Simulation summary

amorphous (SiO₂)₀.₈₄₆(Al₂O₃)₀.₀₉₉(BaO)₀.₀₅₅ by r2SCAN (remark: a learned potential made the glass) -> static k value 4.89
amorphous Si₀.₆₃Al₀.₃₇O₁.₅₁N₀.₂₁ by r2SCAN (remark: a learned potential made the glass) -> static k value 5.99
amorphous SnO₂–In₂O₃–Ga₂O₃ (83.7 mol% SnO₂, 13.4 mol% In₂O₃, 2.9 mol% Ga₂O₃) by r2SCAN (remark: a learned potential made the glass) -> static k value 14.0
amorphous La₂O₃–Al₂O₃ (85 mol% La₂O₃, 15 mol% Al₂O₃) by r2SCAN (remark: a learned potential made the glass) -> static k value 25.2